Calculated properties

Within HISS, a Si dangling bond (backed by two O and one Si) with added SH near the interface of SiO2 on Si(001) (model 2) (0.9 Å into the amorphous SiO2 from interface 1) (remark: one site in one model; a nearby site is lower; a lower state of another sort isn't counted; the site was built around H, so may be tight; a lower structure may be missing; its depth differs with its charge; not checked against measurements) is found to have a binding energy (positive if bound) relative to a free SH radical, charge 0 before and after of 3.42 eV.

Within LC-ωPBE-D3(BJ)/SMD//B3LYP-D4, the aqueous cleavage of the Si-N bond of Si(OSiH3)3-NHSiH3 (a cluster model of silicon oxynitride) by HF with HCl (3 further explicit waters, etchant at 1 mol/L, its parts already together, associative path) (remark: this method missed its lab check; the change with temperature is unreliable; ωB97M-V's Si-N barriers are far below those from measured etch rates) is found to have a per-bond log10 TST rate (rate in s⁻¹) for 1 M preassociated etchant at T = 80 °C of 5.8.

Within r2SCAN+rVV10, a single In adatom on Fe(100) (remark: this method missed its lab check on barriers) is found to have an Ed (hopping, easiest direction) of 0.527 eV and an adatom–surface atom exchange barrier, Eex of 0.948 eV.

Tc on Ga's site in β-Ga2O3 in C2/m (charge +3, spin 1/2, on the Ga site with 4 O at a mean 1.84 Å, about Cs symmetry, nucleus: O with 1 Tc at 1.76 Å and 2 Ga at 1.97 to 2.23 Å, 1.76 Å from the atom with the most spin, mean of 2 alike) was studied in PBEsol on HSE06 geometries, where its isotropic hyperfine interaction with the oxygen-17 nucleus equals -0.53 MHz, its anisotropic ¹⁷O hyperfine coupling constant b (A∥ = a + 2b) equals -13.6 MHz, its electric quadrupole interaction constant eQV_zz/h of O-17 equals -3.05 MHz and its atomic spin population (Voronoi partitioning) equals 0.076 electrons.

Within r²SCAN, an H interstitial in amorphous In-Ga-Sn-Zn-O with atomic ratio In:Ga:Sn:Zn = 2:1:1:2 (145-atom sample no. 2) (remark: a learned potential made the glass; the activation energy is too high, to judge by measurements on In-Ga-Zn oxides) is found to have a long-range Em from the lowest-energy site in the +1 charge state of 1.31 eV.

Within r²SCAN, diffusion of the pair of substitutional C and a vacancy on N sites in bulk WC-type TaN (remark: not checked against measurements) is found to have a diffusion barrier of 4.56 eV.

Within HSE06, the Ge_Si–C_i center in elemental silicon-I (net spin 0 μB at charge 0 and 1 μB at charge -1) (remark: such values missed their lab check) is found to have a Franck–Condon energy EFC in final charge state 0, from the ground-state geometry of initial charge state -1 of 0.18 eV, a Huang–Rhys factor for lattice relaxation after the charge-state change -1 → 0, evaluated in charge state 0 of 8.5, an effective harmonic phonon energy of the q = 0 potential energy curve in the 0/-1 configuration coordinate diagram of 21 meV, a Franck–Condon energy EFC in final charge state -1, from the ground-state geometry of initial charge state 0 of 0.07 eV, a Huang–Rhys factor for lattice relaxation after the charge-state change 0 → -1, evaluated in charge state -1 of 3.5 and an effective harmonic phonon energy of the q = -1 potential energy curve in the 0/-1 configuration coordinate diagram of 19 meV.

The etch step (*Ge)(*GeH)GeBr2 + HBr(g) → (*Ge)GeBr3 + *GeH2 (HBr breaking the Ge-Ge chain bond; once the site has reacted with 1 HBr) on Ge(110), with one H on each top Ge atom (1.36 nm² cell) was studied in HSE06-D3(BJ)//r2SCAN+rVV10 (remark: its k-points omit Γ, so the gap may be too wide), where its theoretical E_gap (thin slab, incl. surface states, before reaction) equals 1.83 eV, its pre-reaction highest occupied energy level of the slab with respect to vacuum equals -5.57 eV and its position of the slab's lowest empty level prior to reaction, with the vacuum level set to zero equals -3.74 eV.

ZrO2 (polar orthorhombic, No. 29) doped with Y and Nb on 6.25% and 6.25% of the cation sites respectively ((001) film at +2% biaxial strain, one quasi-random Zr28Y2Nb2O64 cell, uniform polarization reversal with the polar and spacer layers swapping roles) was studied in r2SCAN+rVV10, where its mean anion displacement relative to the cations equals 0.511 Å and its effective anion charge averaged over the switching path equals -1.89 e.

the gas-phase reaction Al(CH3CH(CH3)O)(CH3)2 + Si(NH2)(OSiH3)3 → Al(NHSi(OSiH3)3)(CH3)2 + CH3CH(CH3)OH (second reactant: a molecular model of an amino group on oxide; surface modeled: silicon oxynitride) was studied in ωB97X-D3(BJ) (remark: the pair has a much lower bound form, so the molecule may stay on the site instead; the new group bends back onto the metal, which a surface may not allow), where its change in entropy from reactants to products at 298 K and 1 bar equals -42.3 J/(mol K) and its zero-point energy difference (products minus reactants) equals 2.2 kJ/mol.

the reaction Ti(CH3)* → Ti(CH2)* + H* on Si/Ti-terminated Ti5Si3(0001) was studied in harmonic transition-state theory on r2SCAN+rVV10//rev-vdW-DF2 (remark: the same calculation in rev-vdW-DF2 missed its lab check on barriers; run without spin, with rev-vdW-DF2's change with spin added; the program warned about an electronic state), where its log10 of the forward rate coefficient in s⁻¹ at 200 °C equals 5.2, its log10 of the forward rate coefficient in s⁻¹ at 300 °C equals 6.4, its log10 of the forward rate coefficient in s⁻¹ at 400 °C equals 7.4 and its log10 of the reverse rate constant in s⁻¹ at 300 °C, per site at unit coverages equals -2.4.

Within r²SCAN, crystalline InAlP2 (P-4m2) with 3.4×10²⁰ cm⁻³ of C impurities at 3.12% In-site occupancy (ordered alloy, periodic array of neutral dopants, at the undoped r2SCAN lattice, site symmetry m, no spin-orbit coupling) (remark: not checked against measurements; another form is close in energy, and other methods may prefer it) is found to have a theoretical band centre of the minority-spin C p impurity band in the band gap above the VBM of 1.42 eV, a theoretical lowest energy of the minority-spin C p-like state in the forbidden gap, measured from the valence-band maximum of 1.31 eV, a theoretical maximum energy of the minority-spin C p-derived gap states above the VBM of 1.46 eV, a percent occupancy of the minority-spin C p level in the forbidden gap of 0.0 % and a C site projection of the spin-minority C p-derived gap state of 33 %.

An ordered monolayer of the thiol C6H5F9S (R-SH → RS* + ½ H2, R = 1H,1H,2H,2H-perfluorohexyl) on bare Co(0001) surface (3.81 molecules per nm², 2 per cell) was studied in r2SCAN+rVV10 on rev-vdW-DF2 geometries (remark: not checked against measurements; uncertain by about 0.2 μB), where its m_spin(coated FM slab) − m_spin(uncoated FM slab) equals 0.1 μB per molecule.

The Li_Al–Zn_Al center in wurtzite aluminium nitride in P63mc, hexagonal (in its lowest form at each charge) was studied in DD-r2SCAN (remark: the spin is unsure; not checked against measurements), where its relaxation volume in charge state 0 equals 8.3 Å³, its dE_f/dε for biaxial strain in the (001) plane, tension positive, q = 0 equals -208 meV/%, its lowest slope of formation energy vs. tensile strain among defect orientations, uniaxial stress along [100], charge 0 equals -74 meV/% and its strain derivative of the defect formation energy for uniaxial stress along [100] (tensile strain positive), charge state 0, maximum over defect orientations equals -73 meV/%.

Within DD-r2SCAN, the S_C–V_Si center in 4H-carborundum (on the hexagonal site of C and the quasi-cubic site of Si, net spin 2 μB at charge 0 and 1 μB at charge -1) (remark: the spin is unsure) is found to have a charge-state transition level (0/-) referenced to the VBM of 2.02 eV and a charge-state transition level (0/-) under the CBM of 1.49 eV.

Zn in place of one Ti atom 2.8 Å below the Si/Ti-terminated C54-TiSi2(131) surface (axes a < b < c) was studied in r2SCAN+rVV10 on rescaled rev-vdW-DF2 geometries (remark: the same calculation in rev-vdW-DF2 missed its lab check on pure metals), where its substitutional formation energy E_form (Zn supplied by solid zinc, Ti removed to solid titanium) equals 3.55 eV and its segregation energy relative to the equivalent site 4.6 Å below the surface (negative if this site is favored) equals 0.24 eV.

an unsupported 5-cation-layer Hf0.5Zr0.5O2 (100) slab cleaved from the centrosymmetric orthorhombic Pbcn phase (indexed on a 4.9 × 5.7 × 5.2 Å cell, Hf and Zr in alternate planes, bare) was studied in PBEsol on r2SCAN+rVV10 geometries (remark: not checked against measurements; it may have no barrier to the lower form; only metastable), where its surface formation energy (mean of both faces) equals 1.86 J/m², its E − E(bulk monoclinic P21/c) equals 834.3 meV per cation and its absolute value of the vacuum-level discontinuity across the film equals 0.00 eV.

An N atom (bonded to 6 Ti at 2.13 to 2.17 Å; 3.0 Å from the defect's centre; 3.5 Å into the electrode from the electrode's outer plane that the polarization points away from) at an N vacancy (3.5 Å into the electrode from the electrode's outer plane that the polarization points towards) in a stack of TiN(111)/o-Hf0.5Zr0.5O2/TiN(111) heterostructure with extra O at an areal density of 5.6 nm⁻² was studied in LAK ΔSCF on r2SCAN geometries (remark: atoms' shifts narrowly missed their lab check; one small model of the interface; the oxide has a head-to-head domain wall), where its N 1s core-electron binding energy (CEBE) from the Fermi level, with one-line calibration to experiment equals 396.94 eV and its ΔEB(N 1s) relative to the electrode-interior average without the defect equals 0.04 eV.

Within harmonic transition-state theory on RPBE//rev-vdW-DF2, SiH2Cl2* scission to SiH2Cl* + Cl* on Si-terminated CoSi2 (111) precovered by 4.0 C5H5 (Cp) nm⁻² (1.49 nm² cell) (remark: the layer has a lower arrangement that the search missed; the barrier may be too low, as DFT didn't follow the whole path; the reactant is unbound in this method, so this means little) is found to have a log10 of the forward rate coefficient in s⁻¹ at 200 °C of -10.8, a log10 of the forward rate coefficient in s⁻¹ at 300 °C of -6.7 and a log10 of the forward rate coefficient in s⁻¹ at 400 °C of -3.8.

The recoil ejection of HfS from the surface of reconstructed m-HfO2(001), clean until 8.5 O per nm² were replaced by S (kick along the outward normal to the group HfS as a whole with ligands that it shared with its neighbours, which has 2 Hf-O, 3 Hf-S and 1 S-Hf bonds to the surface and whose Hf lies 1.38 Å below the highest atom, 1.06 nm² cell at 0 K) was studied in r²SCAN (remark: not checked against measurements), where its ΔE for removal of neutral HfS to infinity (all atoms frozen) equals 14.71 eV.

The band of the Ru-C stretch of CH bonded to two C and Ru (mixed with the Ru-C stretch of C bonded to three C and Ru; one mode per cell) at the reacting site after the step N-H* + Ru(EtCp)(dmpd) → N-Ru(EtCp)* + Hdmpd (dmpd = 2,4-dimethylpentadienyl) on (0001) surface of β-Si3N4 bearing 6.0 NH2 and 6.0 NH per square nanometer (1.5 nm² cell) was studied in r2SCAN+rVV10 (remark: the product may have lower forms), where its average length of the stretching bonds equals 2.093 Å and its Cartesian spring constant between the bonded atoms along the internuclear axis equals 9.7 eV/Å².

Within r²SCAN, the Ta-O pair (Ta on Ru's site and interstitial O) in Ru in P63/mmc (96-site supercell, 1.91 Å apart, sharing no host neighbours, O beside 3 Ru) is found to have a relaxation volume change ΔV_rel on pairing of 0.2 Å³, a greatest distance moved by a host atom of 0.24 Å, a net Bader charge of tantalum of 1.54 e, a minimum Ta-Ru distance of 2.49 Å, a displacement of Ta from the ideal lattice site of 0.35 Å and a net Bader charge of oxygen of -1.05 e.

the reaction AlCpI* → Al(Cp)* + I* on Al-terminated Ni2Al3(10-11) was studied in rev-vdW-DF2 (remark: this method missed its lab check), where its transition-state energy relative to the adsorbed reactant equals 0.11 eV.

the gas-phase protolysis Ti(CH3)2Cp2 + HCOOH → Ti(HCOO)(CH3)Cp2 + CH4 was studied in ωB97X-D3(BJ), where its distance between the newly bonded Ti and O atoms in the first product equals 1.94 Å, its Mayer bond index for the Ti-O bond formed in the first product equals 0.78, its first product's Hirshfeld charge on titanium equals 0.38 e, its new H–C bond length in the second product equals 1.10 Å and its H–C Mayer bond order in the second product (new bond) equals 1.00.